DFT results

We ran ωB97M(2) with measured sublimation enthalpies and rev-vdW-DF2's formation energy of the solid on the reaction NiCp(NO)(g) + 2 SiH4(g) → NiSi2(s) + CpH(g) + H2(g) + NH3(g) + H2O(g) (remark: the same calculation in ωB97M-V missed its lab check) and found that its heat of reaction at 298 K (ΔH) is -4.09 eV. When the reaction Rh(CH2CHCHCH2)Cp(g) + 19 O3(g) → Rh(s) + 9 CO2(g) + 9/2 H2(g) + 19 O2(g) + H2O(g) is calculated with CCSD(T) with measured sublimation enthalpies, the heat of reaction at 298 K (ΔH) is -70.14 eV. When the reaction Ir(EtCp)(CO)2(g) + 1/2 H2O2(g) → Ir(s) + cyclo[C(CHCH3)CHCHCHCH](g) + 2 CO(g) + H2O(g) is calculated with ωB97M(2) with measured sublimation enthalpies (remark: the same calculation in ωB97M-V missed its lab check), the heat of reaction at 298 K (ΔH) is 0.95 eV. We ran CCSD(T) with measured sublimation enthalpies and rev-vdW-DF2's formation energy of the solid on the reaction Ir(CH2CHCH2)(CO)3(g) + AlI3(g) + 1/2 H2(g) → IrAl(s) + CH3CHCH2(g) + 3 CO(g) + 3/2 I2(g) and found that its heat of reaction at 298 K (ΔH) is 2.06 eV. We ran ωB97M(2) with measured sublimation enthalpies on the reaction Ru(PF3)5(g) + 3 CH3CH2I(g) + 15 H2(g) → Ru(s) + 3 C2H4(g) + 5 PH3(g) + 15 HF(g) + 3 HI(g) (remark: the same calculation in ωB97M-V missed its lab check) and found that its heat of reaction at 298 K (ΔH) is 12.78 eV. We ran ωB97M(2) with measured sublimation enthalpies and rev-vdW-DF2's formation energy of the solid on the reaction 3 Mo(PF3)6(g) + SiH4(g) → Mo3Si(s) + 18 PF3(g) + 2 H2(g) (remark: the same calculation in ωB97M-V missed its lab check) and found that its heat of reaction at 298 K (ΔH) is 7.60 eV. When the reaction RhH(PF3)4(g) + AlH(CH3)2(g) → RhAl(s) + 4 PF3(g) + 2 CH4(g) is calculated with ωB97M-V with measured sublimation enthalpies and rev-vdW-DF2's formation energy of the solid (remark: this method missed its lab check), the heat of reaction at 298 K (ΔH) is -2.16 eV. When Mo(CH2CHCH2)4(g) + 2 CH3CH(CH3)OH(g) → Mo(s) + 2 CH3C(CH3)O(g) + 4 CH3CHCH2(g) is calculated with ωB97M-V with measured sublimation enthalpies (remark: this method missed its lab check), the heat of reaction at 298 K (ΔH) is -1.92 eV. We ran CCSD(T) with measured sublimation enthalpies and rev-vdW-DF2's formation energy of the solid on the reaction Ru(EtCp)2(g) + SiH3CH3(g) → RuSi(s) + 2 cyclo[C(CHCH3)CHCHCHCH](g) + 1/7 cyclo[C(CCH2)CHCHCHCH](g) + 25/7 H2(g) and found that its heat of reaction at 298 K (ΔH) is 2.42 eV. When the reaction TaI5(gas) + 13/4 SiH2I2(gas) ⟶ TaSi2(solid) + 5/4 SiI4(gas) + 13/2 HI(gas) is calculated with ωB97M(2) with measured sublimation enthalpies and rev-vdW-DF2's formation energy of the solid (remark: the same calculation in ωB97M-V missed its lab check), the heat of reaction at 298 K (ΔH) is 2.54 eV. We ran ωB97M-V with measured sublimation enthalpies and rev-vdW-DF2's formation energy of the solid on the reaction PtF6(gas) + 5/2 SiH3N(CH3)2(gas) ⟶ PtSi(solid) + 3/2 SiF4(gas) + 5/2 HN(CH3)2(gas) + 5/2 H2(gas) (remark: this method missed its lab check) and found that its heat of reaction at 298 K (ΔH) is -19.94 eV. We ran ωB97M-V with measured sublimation enthalpies and rev-vdW-DF2's formation energy of the solid on the reaction Ti(C6H6)2(g) + 3/2 [AlCl3]2(g) + 9/2 H2(g) → Al3Ti(s) + 2 C6H6(g) + 9 HCl(g) (remark: this method missed its lab check) and found that its heat of reaction at 298 K (ΔH) is 9.07 eV. When the reaction Co(iPr-amd)2(g) + 3/2 Al(CH3)2Cl(g) → CoAl(s) + 1/2 AlCl3(g) + 17/6 CH3CHCH2(g) + 2 CH3CN(g) + 2 HCN(g) + 9/2 CH4(g) (iPr-amd: N,N'-diisopropylacetamidinate) is calculated with ωB97M(2) with measured sublimation enthalpies and rev-vdW-DF2's formation energy of the solid (remark: the same calculation in ωB97M-V missed its lab check), the heat of reaction at 298 K (ΔH) is 2.61 eV. We ran CCSD(T) with measured sublimation enthalpies and rev-vdW-DF2's formation energy of the solid on the reaction 3 Ir(CH2CHCH2)(CO)3(g) + 5 SiH3CH3(g) → Ir3Si5(s) + 3 CH3CHCH2(g) + 5/2 C2H4(g) + 9 CO(g) + 17/2 H2(g) and found that its heat of reaction at 298 K (ΔH) is 0.33 eV. We ran ωB97M(2) with measured sublimation enthalpies and rev-vdW-DF2's formation energy of the solid on the reaction WCl5(gas) + 9/2 SiH3N(CH3)2(gas) ⟶ WSi2(solid) + 9/2 HN(CH3)2(gas) + 5/2 SiCl2(gas) + 9/2 H2(gas) (remark: the same calculation in ωB97M-V missed its lab check) and found that its heat of reaction at 298 K (ΔH) is 0.37 eV. We ran ωB97M(2) with measured sublimation enthalpies and rev-vdW-DF2's formation energy of the solid on the reaction Ni(PF3)4(g) + SiCl4(g) + 2 H2(g) → NiSi(s) + 4 PF3(g) + 4 HCl(g) (remark: the same calculation in ωB97M-V missed its lab check) and found that its heat of reaction at 298 K (ΔH) is 5.67 eV.